crystal & case & theory & remark & adsorption energy E$_{ads}$ of the reactant (negative = exothermic) [eV] & E(separated products) − E(separated reactants) [eV] & overall reaction energy at the most favourable site found (isolated reactants → isolated products) [eV] & pre-desorption reaction energy E$_{rxn}$ (vs. separated reactants) [eV] & gaseous product desorption energy [eV] \\
\hline
(101) surface of α-cristobalite SiO$_{2}$ with 4.9 Q³ silanols per nm² & reaction O-Sn(NMe2)3* + H2O2 → O-Sn(NMe2)2(OOH)* + HNMe2 (co-reactant's ligand exchange; following O-H* + Sn(NMe2)4 → O-Sn(NMe2)3* + HNMe2; the grafted Sn is bonded to one O of the surface), 1.63 nm² cell & r2SCAN+rVV10 & not checked against measurements & -0.98 & -0.30 & -0.45 & -1.26 & 0.96 \\